Simulation summary

With DFT-PBEsol, we obtain for orthorhombic Ti3B3N (Cmcm, orthorhombic) a density of states within about 0.4 eV of the Fermi level of 0.318 states/eV per atom, a shear modulus (Hill average) of 191.7 GPa, a Young's modulus (Hill average) of 459.0 GPa, a Poisson's ratio (Hill average) of 0.197, a longitudinal speed of sound in a polycrystal of 10.21 km/s and a transverse speed of sound in a polycrystal of 6.271 km/s.

Calculations on trigonal Al2Zn2MgBa (P-3m1, trigonal) with DFT-r2SCAN yield a density of states within about 0.4 eV of the Fermi level of 0.436 states/eV per atom.

Calculations on a (100) slab of tetragonal SnLaSe (I4/mmm, tetragonal) (6.3 Å slab) with DFT-HSE06 (remark: doubtful: it includes the strain energy of another functional's geometry) yield a surface energy of 0.8 J/m².

Calculations on orthorhombic ordered Cs0.75Rb0.25AuO (Imm2, orthorhombic) with DFT-HSE06 yield a formation energy of -0.8 eV per atom.

With DFT-PBEsol, we obtain for a (001) slab of tetragonal NbCeO4 (5.6 Å slab) a net magnetic moment of 0.2 μB per atom.

With optB86b-vdW, we obtain for IrPd2AgO6 (R3) a density of states within about 0.4 eV of the Fermi level of 0.650 states/eV per atom.

Calculations on a (10-10) slab of hexagonal RhTiAs (P-62m, hexagonal) (22.3 Å slab) with DFT-PBEsol yield a work function of 4.0 eV.

Calculations on ScPdIn2 (C2/m) with DFT-PBEsol (remark: doubtful: it relaxed to a cell whose proportions differ from the given one's by over 8%; without LO-TO splitting) yield a highest zone-center phonon frequency of 199 cm⁻¹.

Calculations on a (001) slab of tetragonal ZnNiAs (P4/nmm, tetragonal) (16.6 Å slab) with DFT-r2SCAN yield a surface energy of 1.0 J/m².

Calculations on Mg replacing In (Mg_In) in B2 InPd (sublattice concentration 1/16) with DFT-r2SCAN yield a substitution energy of -0.7 eV.

Calculations on tetragonal TiYGe (I4/mmm, tetragonal) with DFT (LDA) yield a density of states within about 0.2 eV of the Fermi level of 1.706 states/eV per atom and a largest spin moment on one atom of 0.000 μB.

With vdW-DF-C09, we obtain for a (110) slab of tetragonal Ag4Pd5Mg (P4/mmm, tetragonal) (6.7 Å slab) (remark: doubtful: the cells may differ in a second way, such as a distortion that only some of them made, so their differences needn't come from the stated change) a density of states within about 0.2 eV of the Fermi level of 0.290 states/eV per atom.

Calculations on a (110) slab of monoclinic ZrTl4Te4 (C2/m, monoclinic) (8.1 Å slab) with DFT-PBEsol yield an electron affinity of 3.8 eV.

With PET-MAD-S 1.6 (machine-learned potential), we obtain for a (100) slab of tetragonal CuHfSc (P4/nmm, tetragonal) (6.3 Å slab) a surface energy of 1.9 J/m².

With AM05, we obtain for a neutral Ru-on-Ir antisite in RuIr3O8 (R-3) (24-atom cell, from the pure elements) (remark: doubtful: it includes the strain energy of another functional's geometry) a formation energy of -0.9 eV.

With DFT-r2SCAN, we obtain for the (110) surface of CoNi2Cu (P4/mmm) (5.2 Å film) a work function of 4.8 eV.

Calculations on a neutral W-on-Al antisite (site 1 of 3) in WAl3 (Pmm2) (32-atom cell) with OFR2 yield a density of states within about 0.4 eV of the Fermi level of 0.386 states/eV per atom.

Calculations on a neutral P monovacancy (V_P) (site 5 of 5) in rhombohedral ordered In0.2Ga0.8P (R3m, rhombohedral) (30-atom cell, μi = μi(pure element)) with DFT-HSE06 (remark: doubtful: it includes the strain energy of another functional's geometry) yield a formation energy of 3.7 eV.

Calculations on the (010) surface of CdHg4ZnS6 (Cm) (6.1 Å film) with DFT-HSE06 yield a calculated band gap of 2.1 eV.

With DFT-HSE06, we obtain for monoclinic Al6In3B2C (C2/m, monoclinic) a formation energy of 0.1 eV per atom.

Calculations on Cd replacing In (Cd_In) in hexagonal ordered In0.5Ga0.5Se0.5Te0.5 (P6_3mc, hexagonal) (sublattice concentration 1/8) with r2SCAN+D3(BJ) yield a lattice constant a of 4.063 Å, a lattice constant c of 16.73 Å, a mean distance from the doped site to its 4 nearest neighbours of 2.635 Å and a change in volume per atom of -1.153 %.

With DFT-r2SCAN, we obtain for a neutral O monovacancy (V_O) (next to 2 Hf and 1 Nb) in orthorhombic NbHf2TiO8 (Cmmm, orthorhombic) (24-atom cell, μi = μi(pure element)) (remark: doubtful: the cell's symmetry or starting geometry may have kept it from a lower structure) a formation energy of 7.1 eV.

Calculations on the (110) surface of Ag4CuZn5 (P4/mmm) (8.3 Å film) with r2SCAN+SOC yield a work function of 4.5 eV.

Calculations on monoclinic ordered KI0.5Br1.5 (C2/m, monoclinic) with DFT-PBEsol yield a mean electron effective mass of 0.72 electron masses.

With MS1, we obtain for Si replacing Mn (Si_Mn) in L12 Pt3Mn (sublattice concentration 1/8) (remark: doubtful: it includes the strain energy of another functional's geometry) a substitution energy of 0.7 eV.

With HISS, we obtain for the (100) surface of InGaAs2 (P-4m2) (14.5 Å film) an ionization potential of 5.4 eV.

Calculations on orthorhombic ordered La2PtPdAs1.5P0.5 (Imm2, orthorhombic) with MACE-MPA-0 (machine-learned potential) yield a shear modulus (Hill average) of 34.00 GPa, a Young's modulus (Hill average) of 91.24 GPa, a highest zone-centre vibration of the computed cell of 255.7 cm⁻¹, an energy of mixing from La2PtPdP2 and La2PtPdAs2 in the P-6m2 structure of 3.240 meV/atom, a Poisson's ratio (Hill average) of 0.342 and a longitudinal speed of sound in a polycrystal of 4.035 km/s.

As measured, GaP (zinc-blende, F-43m) has a surface energy of 1.9 J/m² ((110) face). Calculations on a (001) slab of rocksalt GaP (10.2 Å slab) with CHGNet 0.3.0 (machine-learned potential) yield a surface energy of 0.0 J/m².

With SevenNet-0 (machine-learned potential), we obtain for Ca substituting for Mg in MgMoN2 (P63/mmc) (1 in 8) a substitution energy of -0.3 eV.

With DFT-HSE06, we obtain for a neutral Sn-on-As antisite (Sn_As) in hexagonal Sn3Y10As3 (P-62m, hexagonal) (supercell size: 32 atoms) a density of states within about 0.4 eV of the Fermi level of 0.527 states/eV per atom.

With DFT-HSE06, we obtain for monoclinic Ni4Pd6RuFe (C2/m, monoclinic) a density of states within about 0.4 eV of the Fermi level of 0.364 states/eV per atom, a spin polarisation near the Fermi level of -47.16 % and a largest spin moment on one atom of 3.704 μB.

With DFT-HSE06, we obtain for Ru substituting for Fe in FeF3 (I41/amd) (1 in 8) a substitution energy of 3.3 eV.